DFT results

| formula | space group | system | functional | remark | result |
|---|---|---|---|---|---|
| gaseous SrMe | - | name: methylstrontium | ωB97M-V//ωB97X-D3(BJ) | - | contribution of strontium 5s atomic orbitals to the molecular orbital that loses an electron on vertical ionization 82 %; contribution of carbon 2p atomic orbitals to the molecular orbital that loses an electron on vertical ionization 5 %; weight of the vertical-ionisation hole orbital outside the span of the occupied free-atom shells 10 %; RMS radius of the vertically ionized orbital 2.5 Å |
| CH₂C on the mixed nickel/silicon-terminated NiSi (111) surface | - | - | optB88-vdW//rev-vdW-DF2 | the same calculation in rev-vdW-DF2 missed its lab check | reaction energy of formation from gaseous CH₄ and gaseous H₂ 1.90 eV |
| layer of N adatoms on the (0001) surface of Ru | - | simulation cell of 1.02 nm² in the surface plane | r2SCAN+rVV10//rev-vdW-DF2 | - | mean reaction energy per adsorbate for forming the adlayer from N₂(g), at 13.8 nm⁻² -0.08 eV; mean reaction energy per adsorbate for forming the adlayer from N₂(g), at 15.7 nm⁻² 0.18 eV |
| intermediate complex in the ligand exchange TiBr₄ + Al(CH₃)₃ → Ti(CH₃)Br₃ + Al(CH₃)₂Br in the gas phase | - | spin multiplicity 1, containing both the breaking and the forming bonds | ωB97X-D3(BJ) | - | S − ΣS(free reactants) at 298 K, 1 bar -186.5 J/(mol K); additional inter-reactant Ti–Al bond distance 2.64 Å; Ti-Al Mayer bond order (extra bond between the reactants) 0.25; additional inter-reactant Ti–C bond distance 2.46 Å; Ti-C Mayer bond order (extra bond between the reactants) 0.49; Σq_Hirshfeld (atoms of reactant 1) -0.12 e |
| InGaZnO₄ quenched into the amorphous state at 270 K ps⁻¹ | - | Zn atom (neighbours O at 1.82, 1.87 and 1.99 Å; nearest metal Zn at 2.90 Å; 2.66 Å from the defect) at interstitial H (charge +1; as a hydroxyl; nearest metals Zn at 2.3 Å, In at 2.6 Å, Ga at 2.6 Å, Zn at 2.7 Å and In at 3.0 Å) | r²SCAN | such values missed their lab check; a learned potential made the glass | ⁶⁷Zn quadrupole coupling constant (C_Q) 52.2 MHz; quadrupolar asymmetry parameter ηQ 0.68 |
| α-quartz SiO2 | P3221 | Br on O's site, net spin 1 μB at charge 0 and 0 μB at charge -1 | HSE06 | such values missed their lab check | PL band width W(0 K) for hole capture by the -1 state 0.66 eV |
| amorphous Al2O3 with 7.2 OH per nm² | - | tetrakis(tert-butoxo)hafnium adsorbed, 2.22 nm² cell | r2SCAN+rVV10 | not checked against measurements; includes a surface proton's move; one patch of a glass that a learned potential made; the slab has a lower form | adsorption energy for molecular (undissociated) adsorption, negative if favorable -2.25 eV |
| I atom transfer from adsorbed SiF₂I₂ to the Si-terminated C54-TiSi₂(111) surface, leaving SiF₂I* | - | - | r2SCAN+rVV10//rev-vdW-DF2 | the same calculation in rev-vdW-DF2 missed its lab check | Ea from the adsorbed reactant 0.25 eV; apparent activation barrier, referenced to the gas-phase reactant -0.23 eV |
| monoclinic HfO2 | P21/c | Si on Hf's site next to interstitial H, charge -1 | r²SCAN | such values missed their lab check | O 1s EB(defective) − EB(pristine) in the initial-state picture for an atom 3.7 Å from the defect centre -0.35 eV; O 1s EB(defective) − EB(pristine) in the initial-state picture for an atom 3.8 Å from the defect centre -0.05 eV; O 1s EB(defective) − EB(pristine) in the initial-state picture for an atom 4.3 Å from the defect centre -0.49 eV |
| TiF⁻ + H dissociation channel of electron attachment to an isolated TiHF molecule | - | - | ωB97M-V//ωB97X-D3(BJ) | not checked against measurements | thermochemical threshold at 0 K 1.89 eV |
| c-Si | - | V_Si–Al_Si pair, 0 charge state, S = 1/2, approximate C2h symmetry | HSE06 | sensitive to the k-mesh | sum of Al atomic spin populations 0.01 electrons; sum of Si atomic spin populations 0.99 electrons |
| SnO₂ (P42/mnm) at a substitutional Ce doping level of 5.7×10²⁰/cm³ (2.08% of Sn positions) | - | periodically repeated neutral dopants, lattice constants fixed at the undoped r2SCAN values, no SOC | LAK on r2SCAN geometries | not checked against measurements | ΔE_VBM (doped minus undoped, host cores aligned) -0.005 eV; fraction of spectral weight preserved at the valence band edge 99 %; atom-projected weight of Ce at the valence band edge EV 0.0 %; ΔE_CBM (doped minus undoped, host cores aligned) 0.120 eV; spectral weight retained by the conduction band edge 95 %; cerium character of the conduction band edge 0.1 % |